DFT results

Task: estimate the r²SCAN with semicore states result for an O atom (bonded to 1 In and 2 Ga at 1.87 to 2.03 Å) in amorphous In-Ga-Zn-O (In:Ga:Zn = 1:1:2) (sample 4, generated by quenching, no defect introduced) (remark: such values missed their lab check; a learned potential made the glass).
Answer: ¹⁷O quadrupolar coupling constant C_Q 5.56 MHz

Q: What does HSE06 on r²SCAN geometries give for an O atom (bonded to 2 Ga and 1 Zn; 2.57 Å from the defect) at an O vacancy holding one H (charge -1; as H on metal; the missing O was bonded to 2 Ga and 2 Zn; nearest metals Ga at 1.3 Å, Zn at 1.8 Å, Zn at 2.1 Å, Zn at 3.2 Å and Zn at 3.4 Å) in amorphous ternary oxide containing gallium and zinc in a mole ratio of 1 to 1 (remark: such values missed their lab check; a learned potential made the glass; metals trap two of the electrons, and in HSE06 such forms are almost never as stable as charge +1)?
A: The ¹⁷O quadrupolar coupling constant C_Q is 4.48 MHz.

Task: estimate the HSE06 on r²SCAN geometries result for an O atom (bonded to 1 In, 1 Ga and 1 Zn; 3.83 Å from the defect) at interstitial H (charge +1; as a hydroxyl; nearest metals Ga at 2.4 Å, Zn at 2.6 Å, In at 2.6 Å, Ga at 3.1 Å and Ga at 3.5 Å) in amorphous In-Ga-Zn-O (In:Ga:Zn = 1:1:4) (remark: such values missed their lab check; a learned potential made the glass).
Answer: ¹⁷O quadrupolar coupling constant C_Q 4.81 MHz

Task: estimate the r²SCAN with semicore states result for an O atom (bonded to 2 In and 1 Ga at 1.90 to 2.19 Å) in amorphous In-Ga-Zn-O (In:Ga:Zn = 4:1:1) (sample 2, generated by quenching, no defect introduced) (remark: such values missed their lab check; a learned potential made the glass).
Answer: ¹⁷O quadrupolar coupling constant C_Q 4.50 MHz

Q: What does HSE06 on r²SCAN geometries give for an O atom (bonded to 4 In at 2.11 to 2.21 Å) in amorphous In-Ga-Zn-O (In:Ga:Zn = 10:1:1) (sample 4, generated by quenching, no defect introduced) (remark: such values missed their lab check; a learned potential made the glass)?
A: The ¹⁷O quadrupolar coupling constant C_Q is 1.91 MHz.

Task: estimate the r2SCAN meta-GGA result for an O atom (bonded to 1 In, 1 Ga and 1 Zn at 1.81 to 2.10 Å) in amorphous form of InGaZnO4 (sample 5, generated by quenching, no defect introduced) (remark: such values missed their lab check; a learned potential made the glass).
Answer: ¹⁷O quadrupolar coupling constant C_Q 5.81 MHz and electric-field-gradient (EFG) asymmetry η 0.38

Task: estimate the r2SCAN meta-GGA result for an O atom (bonded to 3 Ga; 2.65 Å from the defect) (the lower in coupling of 2 such) at interstitial H (charge -1; as H on metal; nearest metals Ga at 1.6 Å, Ga at 2.8 Å, Ga at 2.9 Å, Ga at 3.0 Å and Ga at 3.2 Å) in amorphous form of Ga2O3 (remark: such values missed their lab check; a learned potential made the glass; usually not the lowest form at this charge; the sign means little, as η is near 1).
Answer: ¹⁷O quadrupolar coupling constant C_Q 5.00 MHz and electric-field-gradient (EFG) asymmetry η 0.93

Task: estimate the LAK on r²SCAN geometries result for an O atom (bonded to 4 In at 2.18 to 2.26 Å) in amorphous ternary oxide containing indium and zinc in a mole ratio of 5 to 1 (sample 1, generated by quenching, no defect introduced) (remark: such values missed their lab check; a learned potential made the glass).
Answer: ¹⁷O quadrupolar coupling constant C_Q 1.42 MHz